When the exchange of a solute Co atom with a neighboring Ta vacancy in Ta (elemental tantalum) [Im-3m] (jump distance 2.86 Å, fractional displacement (0.5, 0.5, 0.5)) is calculated with PBEsol + a wind-force scattering model (remark: the same calculation in r2SCAN missed its lab check; its sign is often wrong in transition metals), the electromigration wind-force coefficient K, Z*_wind × ρ, with j parallel to the jump vector (negative = force in the direction of electron flow) is 72 μΩ cm. When the exchange of a solute Pd atom with a neighboring W vacancy in W (wolfram) [Im-3m] (jump distance 2.74 Å, fractional displacement (0.5, 0.5, 0.5)) is calculated with LAK + a wind-force scattering model (remark: the same calculation in r2SCAN missed its lab check; its sign is often wrong in transition metals), the electromigration wind-force coefficient K, Z*_wind × ρ, with j parallel to the jump vector (negative = force in the direction of electron flow) is -349 μΩ cm. We ran LAK + a wind-force scattering model on the jump of one solute Ag atom into a neighboring Mo vacancy in Mo [Im-3m] (2.73 Å jump with fractional vector 0.5, 0.5, 0.5) (remark: the same calculation in r2SCAN missed its lab check; its sign is often wrong in transition metals) and found that its electromigration wind-force coefficient K, Z*_wind × ρ, with j parallel to the jump vector (negative = force in the direction of electron flow) is -64 μΩ cm. When the exchange of a solute Co atom with a neighboring Ru vacancy in Ru (elemental ruthenium) [P63/mmc] (jump distance 2.64 Å, fractional displacement (0.33, 0.67, 0.5)) is calculated with RPBE + a wind-force scattering model (remark: the same calculation in r2SCAN missed its lab check; the functionals differ widely; its sign is often wrong in transition metals), the electromigration wind-force coefficient K, Z*_wind × ρ, with j parallel to the jump vector (negative = force in the direction of electron flow) is 125 μΩ cm. When the jump of one host Al atom into a neighboring Al vacancy in Al6Re [Cmcm] (2.69 Å jump with fractional vector 0, 0, 0.3, from the 8f Al site to an equivalent one) is calculated with r²SCAN + a wind-force scattering model (remark: this method missed its lab check; the calculated sign isn't robust; its sign is often wrong in transition metals), the electromigration wind-force coefficient K, Z*_wind × ρ, with j parallel to the jump vector (negative = force in the direction of electron flow) is 12 μΩ cm. When the hop of a host Al atom into an adjacent Al vacancy in Al3Zr (zirconium trialuminide) [I4/mmm] (Al(4c) → Al(4c) jump between equivalent sites, d = 2.83 Å, fractional displacement (-0.5, -0.5, 0), D0_23 structure) is calculated with r²SCAN + a wind-force scattering model (remark: this method missed its lab check; the calculated sign isn't robust; its sign is often wrong in transition metals), the electromigration wind-force coefficient K, Z*_wind × ρ, with j parallel to the jump vector (negative = force in the direction of electron flow) is -5 μΩ cm. We ran PBEsol + a wind-force scattering model on the hop of a host Al atom into an adjacent Al vacancy in PtAl [P213] (jump distance 3.02 Å, fractional displacement (-0.19, 0.31, 0.5)) (remark: the same calculation in r2SCAN missed its lab check; its sign is often wrong in transition metals) and found that its electromigration wind-force coefficient K, Z*_wind × ρ, with j parallel to the jump vector (negative = force in the direction of electron flow) is -24 μΩ cm. When the hop of a host Zr atom into an adjacent Zr vacancy in ZrAl [Cmcm] (jump distance 4.27 Å, fractional displacement (0, 0, 1)) is calculated with PBEsol + a wind-force scattering model (remark: the same calculation in r2SCAN missed its lab check; may depend on the cell's size; its sign is often wrong in transition metals), the electromigration wind-force coefficient K, Z*_wind × ρ, with j parallel to the jump vector (negative = force in the direction of electron flow) is -327 μΩ cm. When the jump of one host Rh atom into a neighboring Rh vacancy in Rh [Fm-3m] (2.69 Å jump with fractional vector 0, 0.5, 0.5) is calculated with r²SCAN + a wind-force scattering model (remark: this method missed its lab check; the calculated sign isn't robust; its sign is often wrong in transition metals), the electromigration wind-force coefficient K, Z*_wind × ρ, with j parallel to the jump vector (negative = force in the direction of electron flow) is -16 μΩ cm. When the exchange of a solute Pt atom with a neighboring Nb vacancy in Nb (columbium) [Im-3m] (jump distance 2.86 Å, fractional displacement (0.5, 0.5, 0.5)) is calculated with LAK + a wind-force scattering model (remark: the same calculation in r2SCAN missed its lab check; its sign is often wrong in transition metals), the electromigration wind-force coefficient K, Z*_wind × ρ, with j parallel to the jump vector (negative = force in the direction of electron flow) is 70 μΩ cm. When the exchange of a solute Pd atom with a neighboring Al vacancy in Al (aluminium) [Fm-3m] (jump distance 2.83 Å, fractional displacement (0, 0.5, 0.5)) is calculated with r²SCAN + a wind-force scattering model (remark: this method missed its lab check), the electromigration wind-force coefficient K, Z*_wind × ρ, with j parallel to the jump vector (negative = force in the direction of electron flow) is -236 μΩ cm. We ran PBEsol + a wind-force scattering model on the hop of a host Al atom into an adjacent Al vacancy in Al2Ti [Cmmm] (2.71 Å hop between equivalent Al 4j sites, jump vector (0.5, -0.15, 0) in fractional coordinates, a < b) (remark: the same calculation in r2SCAN missed its lab check; the scattering model may not suit this case; its sign is often wrong in transition metals) and found that its electromigration wind-force coefficient K, Z*_wind × ρ, with j parallel to the jump vector (negative = force in the direction of electron flow) is 38 μΩ cm. We ran LAK + a wind-force scattering model on the jump of one host Si atom into a neighboring Si vacancy in ZrSi2 [Cmcm] (3.48 Å jump with fractional vector -0.5, 0.2, 0, from the 4c Si site whose nearest neighbor is Si at 2.39 Å to the 4c Si site whose nearest neighbor is Si at 2.60 Å) (remark: the same calculation in r2SCAN missed its lab check; the scattering model may not suit this case; the calculated sign isn't robust; its sign is often wrong in transition metals) and found that its electromigration wind-force coefficient K, Z*_wind × ρ, with j parallel to the jump vector (negative = force in the direction of electron flow) is -7 μΩ cm. We ran RPBE + a wind-force scattering model on the jump of one host Zr atom into a neighboring Zr vacancy in Zr4Al3 [P6/mmm] (2.8 Å jump with fractional vector 0, 0, -0.52, from the 2e Zr site to an equivalent one) (remark: the same calculation in r2SCAN missed its lab check; the scattering model may not suit this case; not relaxed in its magnetic state; its sign is often wrong in transition metals) and found that its electromigration wind-force coefficient K, Z*_wind × ρ, with j parallel to the jump vector (negative = force in the direction of electron flow) is -140 μΩ cm. We ran r²SCAN + a wind-force scattering model on the hop of a host Mo atom into an adjacent Mo vacancy in MoSi2 (moly disilicide) [I4/mmm] (jump distance 3.2 Å, fractional displacement (0, -1, 0)) (remark: this method missed its lab check; the scattering model may not suit this case; may be far off, as the crystal has few carriers; its sign is often wrong in transition metals) and found that its electromigration wind-force coefficient K, Z*_wind × ρ, with j parallel to the jump vector (negative = force in the direction of electron flow) is -2575 μΩ cm. We ran r²SCAN + a wind-force scattering model on the hop of a host Pt atom into an adjacent Pt vacancy in Pt2Al3 [P-3m1] (jump distance 4.23 Å, fractional displacement (0.33, 0.67, 0.67)) (remark: this method missed its lab check; its sign is often wrong in transition metals; the jump passes through an intermediate minimum) and found that its electromigration wind-force coefficient K, Z*_wind × ρ, with j parallel to the jump vector (negative = force in the direction of electron flow) is -336 μΩ cm, its electron-wind coefficient K = Z*_wind ρ for current along c (negative for a push along the electron flow) is -223 μΩ cm and its wind-force coefficient K, product of the wind effective valence and the resistivity, with current normal to the c axis (negative = pushed with the electron flow) is -568 μΩ cm. When the jump of one host W atom into a neighboring W vacancy in W5Si3 [I4/mcm] (3.02 Å jump with fractional vector 0.08, 0.28, -0.25, from the 16k W site to the 4b W site) is calculated with PBEsol + a wind-force scattering model (remark: the same calculation in r2SCAN missed its lab check; its sign is often wrong in transition metals), the electromigration wind-force coefficient K, Z*_wind × ρ, with j parallel to the jump vector (negative = force in the direction of electron flow) is -104 μΩ cm. We ran PBEsol + a wind-force scattering model on the exchange of a solute Cu atom with a neighboring Ir vacancy in Ir (iridium) [Fm-3m] (jump distance 2.72 Å, fractional displacement (0, 0.5, 0.5)) (remark: the same calculation in r2SCAN missed its lab check; the calculated sign isn't robust; its sign is often wrong in transition metals) and found that its electromigration wind-force coefficient K, Z*_wind × ρ, with j parallel to the jump vector (negative = force in the direction of electron flow) is 4 μΩ cm. When the hop of a host Si atom into an adjacent Si vacancy in HfSi2 (hafnium disilicide) [Cmcm] (Si(4c) → Si(4c) jump between equivalent sites, d = 2.58 Å, fractional displacement (-0.5, 0, -0.5), site with nearest neighbor Si at 2.58 Å) is calculated with RPBE + a wind-force scattering model (remark: the same calculation in r2SCAN missed its lab check; its sign is often wrong in transition metals), the electromigration wind-force coefficient K, Z*_wind × ρ, with j parallel to the jump vector (negative = force in the direction of electron flow) is -151 μΩ cm. We ran r²SCAN + a wind-force scattering model on the exchange of a solute Pt atom with a neighboring Au vacancy in Au (gold) [Fm-3m] (jump distance 2.92 Å, fractional displacement (0, 0.5, 0.5)) (remark: this method missed its lab check) and found that its electromigration wind-force coefficient K, Z*_wind × ρ, with j parallel to the jump vector (negative = force in the direction of electron flow) is -141 μΩ cm. When the exchange of a solute Si atom with a neighboring Cu vacancy in Cu (copper) [Fm-3m] (jump distance 2.53 Å, fractional displacement (0, 0.5, 0.5)) is calculated with RPBE + a wind-force scattering model (remark: the same calculation in r2SCAN missed its lab check), the electromigration wind-force coefficient K, Z*_wind × ρ, with j parallel to the jump vector (negative = force in the direction of electron flow) is -346 μΩ cm. We ran r²SCAN + a wind-force scattering model on the exchange of a solute Ta atom with a neighboring Ag vacancy in Ag (metallic silver) [Fm-3m] (jump distance 2.9 Å, fractional displacement (0, 0.5, 0.5)) (remark: this method missed its lab check; not relaxed in its magnetic state) and found that its electromigration wind-force coefficient K, Z*_wind × ρ, with j parallel to the jump vector (negative = force in the direction of electron flow) is -857 μΩ cm. We ran RPBE + a wind-force scattering model on the hop of a host Si atom into an adjacent Si vacancy in IrSi (iridium monosilicide) [Pnma] (jump distance 3.62 Å, fractional displacement (-0.5, 0, 0.37)) (remark: the same calculation in r2SCAN missed its lab check; the crystal distorts easily, so it may depend on the cell; may depend on the cell's size; its sign is often wrong in transition metals) and found that its electromigration wind-force coefficient K, Z*_wind × ρ, with j parallel to the jump vector (negative = force in the direction of electron flow) is 155 μΩ cm. When the hop of a host Mo atom into an adjacent Mo vacancy in Mo3Si (trimolybdenum silicide) [Pm-3n] (jump distance 2.44 Å, fractional displacement (0, 0, 0.5)) is calculated with LAK + a wind-force scattering model (remark: the same calculation in r2SCAN missed its lab check; the calculated sign isn't robust; its sign is often wrong in transition metals), the electromigration wind-force coefficient K, Z*_wind × ρ, with j parallel to the jump vector (negative = force in the direction of electron flow) is 11 μΩ cm.